Simulation summary

amorphous In-Ga-Zn oxide (In:Ga:Zn = 1:3:6), O atom (bonded to 1 In, 2 Ga and 1 Zn; 3.03 Å from the defect) at an O vacancy holding one H (charge -1; as H on metal; the missing O was bonded to 2 Ga and 1 Zn; nearest metals Ga at 1.7 Å, Zn at 1.9 Å, Ga at 2.5 Å, Zn at 3.2 Å and Ga at 3.3 Å) by HSE06 on r2SCAN geometries (remark: such values missed their lab check; a learned potential made the glass; it may ionize in a larger cell; metals trap two of the electrons, and in HSE06 such forms are almost never as stable as charge +1) → quadrupole coupling C_Q of ¹⁷O -4.39 MHz
amorphous Ga-Zn-O with Ga:Zn = 1:2, O atom (bonded to 2 Ga and 1 Zn at 1.83 to 1.95 Å), sample 7, generated by quenching, no defect introduced by HSE06 on r2SCAN geometries (remark: such values missed their lab check; a learned potential made the glass) → quadrupole coupling C_Q of ¹⁷O 4.35 MHz
amorphous In-Ga-Zn oxide (In:Ga:Zn = 1:2:1), O atom (bonded to 1 In, 1 Ga and 2 Zn at 1.88 to 2.32 Å) (the higher in coupling of 2 such), defect-free, quenched sample 5 by DFT-r2SCAN (remark: such values missed their lab check; a learned potential made the glass) → quadrupole coupling C_Q of ¹⁷O -2.03 MHz, field-gradient asymmetry η 0.77
amorphous Ga-Zn oxide (Ga:Zn = 2:1), O atom (bonded to 1 Ga and 3 Zn; 3.19 Å from the defect) at an O vacancy with one H 3.0 Å away (charge -1; as H on metal; the missing O was bonded to 2 Ga and 2 Zn; the metals nearest to the vacant site are Ga at 1.1 Å, Ga at 1.7 Å, Zn at 2.5 Å, Ga at 3.2 Å and Zn at 3.4 Å) by DFT-r2SCAN (remark: such values missed their lab check; a learned potential made the glass; metals trap two of the electrons; includes a lasting rearrangement of the glass) → quadrupole coupling C_Q of ¹⁷O 3.74 MHz, field-gradient asymmetry η 0.82
amorphous In-Ga-Zn-O (In:Ga:Zn = 1:4:1), O atom (bonded to 2 In and 1 Ga; to 2 In and 2 Ga without the defect; 3.78 Å from the defect) at interstitial H (charge -1; as H on metal; nearest metals In at 1.8 Å, In at 3.0 Å, Ga at 3.1 Å, Ga at 3.2 Å and Ga at 3.2 Å) by DFT-r2SCAN (remark: such values missed their lab check; a learned potential made the glass; usually not the lowest form at this charge; includes a lasting rearrangement of the glass; the sign means little, as η is near 1) → quadrupole coupling C_Q of ¹⁷O -2.80 MHz, field-gradient asymmetry η 0.96
amorphous In-Ga-Zn-O (In:Ga:Zn = 10:1:1), O atom (bonded to 2 In, 1 Ga and 1 Zn; 2.98 Å from the defect) at an O vacancy holding one H (charge +1; as H on metal; the missing O was bonded to 3 In and 1 Ga; nearest metals Ga at 1.9 Å, In at 2.3 Å, In at 2.5 Å, In at 2.8 Å and In at 3.5 Å) by LAK on r2SCAN geometries (remark: such values missed their lab check; a learned potential made the glass) → quadrupole coupling C_Q of ¹⁷O 3.02 MHz
amorphous In-Ga-O with In:Ga = 3:1, O atom (bonded to 2 In and 2 Ga; 3.22 Å from the defect) at an O vacancy (charge +2; the missing O was bonded to 2 In and 2 Ga; nearest metals Ga at 2.2 Å, Ga at 2.3 Å, In at 2.3 Å, In at 2.4 Å and Ga at 3.6 Å) by HSE06 on r2SCAN geometries (remark: such values missed their lab check; a learned potential made the glass) → quadrupole coupling C_Q of ¹⁷O 3.28 MHz
amorphous In-Ga-O with In:Ga = 2:1, O atom (bonded to 1 In and 2 Ga; 3.41 Å from the defect) at interstitial H (charge +1; as a hydroxyl; nearest metals In at 2.6 Å, Ga at 2.6 Å, In at 2.7 Å, In at 2.8 Å and In at 3.5 Å) by LAK on r2SCAN geometries (remark: such values missed their lab check; a learned potential made the glass) → quadrupole coupling C_Q of ¹⁷O 4.34 MHz